DFT results

compound	space group	system	functional	remark	result
MgScTa	I4mm	-	DFT-PBEsol	-	density of states within about 0.2 eV of the Fermi energy 0.598 states/eV per atom; ⟨vF⟩ 2.732 10⁵ m/s; Hill shear modulus 32.35 GPa; Young's modulus (Voigt–Reuss–Hill average) 85.18 GPa; elastic stiffness constant C11 180.5 GPa; elastic stiffness constant C12 18.92 GPa
Ni1 Ru5 W2	Amm2	-	r2SCAN+SOC	-	density of states within about 0.2 eV of the Fermi energy 0.638 states/eV per atom
Zr4C2TeSe	P-6m2	-	r2SCAN+rVV10	-	density of states within about 0.2 eV of the Fermi energy 0.209 states/eV per atom
Fe2 Ni2 Pd3 Pt1	Pmmm	-	vdW-DF-C09	-	density of states within about 0.2 eV of the Fermi energy 0.809 states/eV per atom; spin polarisation of the electronic states near the Fermi level -61.69 %; largest local spin magnetic moment μ_spin 3.093 μB
Ni1 Si2 V2 Zr1	R-3m	-	DFT-PBEsol	-	density of states within about 0.2 eV of the Fermi energy 1.075 states/eV per atom
Au1 Sb1	P21/m	-	WC	doubtful: it relaxed to a cell whose proportions differ from the given one's by over 8%	density of states within about 0.2 eV of the Fermi energy 0.415 states/eV per atom; ⟨vF⟩ 10.01 10⁵ m/s
Pd2 Zn3	P-3m1	+1% equibiaxial strain in (0001)	DFT (LDA)	-	density of states within about 0.2 eV of the Fermi energy 0.367 states/eV per atom; elastic strain energy 2.078 meV/atom; average in-plane stress (tensile positive) 2.327 GPa
TiV5	Cmmm	-	WC	-	density of states within about 0.2 eV of the Fermi energy 1.739 states/eV per atom